- (111)-oriented Ta2Co2AlGe surface (P-4m2, No. 115): DFT (r2SCAN) surface energy γ 2.29 J m⁻²
- (100)-oriented TaBr3Cl surface (C2/m, No. 12): DFT (r2SCAN) surface energy γ 0.04 J m⁻²
- (001)-oriented La4O4TeSe surface (P4/mmm, No. 123): DFT (r2SCAN) surface energy γ 0.72 J m⁻²
- (100)-oriented CuMgZnAlS4 surface (I-4, No. 82): DFT (r2SCAN) surface energy γ 0.92 J m⁻²
- (011)-oriented LiSrLa3ZnSb2O12 surface (P1, No. 1): DFT (r2SCAN) surface energy γ 1.10 J m⁻²
- (100)-oriented GeSiSe3 surface (P21/c, No. 14): r2SCAN+D4 surface energy γ 0.15 J m⁻²
- (100)-oriented Sr3BeO4 surface (Pbcm, No. 57): r2SCAN+rVV10 surface energy γ 0.56 J m⁻²
- (201)-oriented Se8S surface (C2, No. 5): DFT (r2SCAN) surface energy γ 0.09 J m⁻²
- KNa2SbSe3 (P213), (201) surface: r2SCAN+rVV10 surface energy γ 0.38 J m⁻²
- (10-2)-oriented Na2S2O7 surface (P-1, No. 2): DFT (r2SCAN) surface energy γ 0.29 J m⁻²
- (112)-oriented YHfAu5 surface (P4/nmm, No. 129): DFT (r2SCAN) (remark: perhaps lowered by a distortion) surface energy γ 1.14 J m⁻²
- Ag2Mg2AlV3O12 (Cc), (110) surface: DFT (PBEsol) (remark: may be polar) surface energy γ 0.76 J m⁻²